{"formula": "ZnFeSi2O6", "sg": "C2/c", "xc": "r²SCAN+U", "largest site-resolved magnetic moment [μ_B]": 3.43, "volume magnetization μ0M [T]": 0.00, "energy by which FM order is favored over the best competing order [meV per magnetic atom]": -1}
{"formula": "cubic MnSc2O4", "sg": "Fd-3m", "xc": "r²SCAN+U", "largest site-resolved magnetic moment [μ_B]": 4.12, "volume magnetization μ0M [T]": 0.00, "energy by which FM order is favored over the best competing order [meV per magnetic atom]": -6}